Simulation summary

LiLuS2 (I41/amd), (001) surface, 8.1 Å film by WC → electron affinity 3.3 eV
BeCdHgS3 (11-20) surface (P3m1, trigonal), 7.8 Å film by vdW-DF3-opt1 → electron affinity 4.5 eV
ordered Hf0.8Zr0.2Se2 (C2/m, monoclinic), 2D sheet, 1 layer by LDA → electron affinity 5.3 eV
Sc3BiS6 (010) surface (P21/m, monoclinic), 3.8 Å film by PBEsol → electron affinity 4.1 eV
RhGaSe3, sheet by HSE06 → electron affinity 4.4 eV
Li2ThBr6 (P-31m, trigonal), 2D sheet, 2 layers by HSE06+D3(BJ) → electron affinity 2.8 eV
Hf2PtSe4Te2 (Cm, monoclinic), 2D sheet, 1 layer by r2SCAN+D3(BJ) (remark: doubtful) → electron affinity 4.6 eV
CdZn2S3 (100) surface (Imm2, orthorhombic), 5.8 Å film by PBEsol → electron affinity 3.8 eV
FrCuO2 (100) surface (Cmcm, orthorhombic), 8.2 Å film by r²SCAN → electron affinity 2.9 eV
Ga2AlBAs4 (010) surface (Cm, monoclinic), 5.7 Å film by HISS → electron affinity 5.0 eV
Sr2HfSnO6 (100) surface (I4/m, tetragonal), 8.5 Å film by LDA → electron affinity 3.6 eV
VO2 (100) surface (Cmcm, orthorhombic), 8.4 Å film by HSE06 (remark: doubtful) → electron affinity 5.0 eV
SrH2S2 (P-3m1, trigonal), 2D sheet, 1 layer by BEEF-vdW → electron affinity 1.9 eV
CaP3 (C2/m), (100) surface, 7.9 Å film by HSE06 → electron affinity 3.9 eV
BaSnO3 (R-3), (11-20) surface, 5.7 Å film by HSE12 → electron affinity 2.1 eV; vs measured: BaSnO3 (Pm-3m): electron affinity 3.91 eV
CuGeSiP3 (010) surface (Cm, monoclinic), 3.7 Å film by PBEsol → electron affinity 4.5 eV
NaP (001) surface (P212121, orthorhombic), 5.0 Å film by r²SCAN → electron affinity 1.2 eV
Cd2HgO3 (11-20) surface (R-3m, rhombohedral), 3.4 Å film by r²SCAN → electron affinity 4.1 eV
TaO2 (P21/c), (001) surface, 10.1 Å film by SG4 → electron affinity 3.7 eV
SrLaGaO4 (100) surface (I4mm, tetragonal), 7.7 Å film by r2SCAN+D3(BJ)-ATM → electron affinity 1.7 eV
InGaAlP3 (Cc), (010) surface, 5.9 Å film by PBEsol → electron affinity 4.7 eV
ZrS2Br2, substitutional Sb impurity at the S site (site 1 of 2) in a sheet, 8.33% Sb by PBEsol (remark: doubtful) → electron affinity 5.0 eV
Cs3K2AuAs2 (11-20) surface (R-3m, rhombohedral), 11.9 Å film by HISS → electron affinity 1.5 eV
ordered Ga0.25Al0.75As0.75Sb0.25 (11-20) surface (P3m1, trigonal), 8.2 Å film by HISS → electron affinity 3.7 eV